WC run on SnSi2Ge3 (P3m1), neutral Sn vacancy, 24-atom cell finished: electronic DOS in a window of about ±0.4 eV centered on the Fermi energy = 0.255 states/eV per atom
PET-OMat-S (machine-learned potential) run on Hf₄ZnMgN₆I₂ (I4/mmm, No. 139) finished: isotropic aggregate V_S = 2.530 km s⁻¹, Debye temperature derived from elastic moduli = 339.2 K
DFT (PBEsol) run on InScY₂N₄(11-20) surface (R3m, No. 160), slab thickness = 8.4 Å finished: ionization energy = 3.37 eV
HSE06@PBE run on WZnO₄ (C2/c, No. 15) finished: calculated bandgap energy = 5.14 eV